First-principles data

Within r2SCAN meta-GGA, the Ba-Sr-In compound Ba2SrIn (P4/mmm) is found to have a density of states within about 0.2 eV of the Fermi level of 0.841 states/eV per atom, a mean Fermi velocity of 3.054 10⁵ m/s, a Drude plasma energy (mean over directions) of 2.566 eV, a Drude plasma energy (in the basal plane) of 2.790 eV, a Drude plasma energy (along c) of 2.045 eV and a resistivity times mean free path, ρλ (mean over directions) of 32.31 10⁻¹⁶ Ω m².
SnGeSi (P3m1) was studied in optB88-vdW, where its density of states within about 0.2 eV of the Fermi level equals 0.050 states/eV per atom.
Within DFT-LDA, HfPb (Cmcm) is found to have a density of states within about 0.2 eV of the Fermi level of 0.596 states/eV per atom and a mean Fermi velocity of 3.310 10⁵ m/s.
Within HSE06 hybrid DFT, Ta4WV (P4/mmm) is found to have a density of states within about 0.2 eV of the Fermi level of 0.925 states/eV per atom.
Y3Ru2Cu (P4/mmm) was studied in r2SCAN+rVV10, where its density of states within about 0.2 eV of the Fermi level equals 0.543 states/eV per atom.
Within OFR2, the yttrium zirconium fluoride YZrF6 (Fm-3m) (+1.5% uniaxial strain along [110]) is found to have a density of states within about 0.2 eV of the Fermi level of 0.946 states/eV per atom.
the indium aluminum gallium selenide In2AlGaSe4 (I-42m) was studied in HSE06 hybrid DFT, where its density of states within about 0.2 eV of the Fermi level equals 0.067 states/eV per atom.
the lutetium zirconium titanium phosphide LuZrTi2P2 (I4mm) (-0.75% biaxial strain in the (001) plane) was studied in r2SCAN meta-GGA, where its density of states within about 0.2 eV of the Fermi level equals 0.647 states/eV per atom, its energy relative to the unstrained cell equals 1.745 meV/atom and its mean in-plane stress, positive in tension equals -2.250 GPa.
the Cu-Ir-Ga compound CuIrGa2 (Fm-3m) (on the lattice of LiIrGa2) was studied in optB88-vdW, where its density of states within about 0.2 eV of the Fermi level equals 0.397 states/eV per atom and its mean Fermi velocity equals 8.003 10⁵ m/s.
Within r2SCAN meta-GGA, the nickel aluminum antimonide NiAlSb (F-43m) is found to have a density of states within about 0.2 eV of the Fermi level of 0.260 states/eV per atom and a mean Fermi velocity of 6.791 10⁵ m/s.
the Rh-Cu-In compound Rh3Cu2In (P4/mmm) was studied in HSE06 hybrid DFT, where its density of states within about 0.2 eV of the Fermi level equals 0.473 states/eV per atom, its spin polarisation near the Fermi level equals -58.39 % and its largest spin moment on one atom equals 1.193 μB.
Sr2CuSi (Amm2) was studied in HSE06 hybrid DFT, where its density of states within about 0.2 eV of the Fermi level equals 0.485 states/eV per atom and its mean Fermi velocity equals 4.105 10⁵ m/s.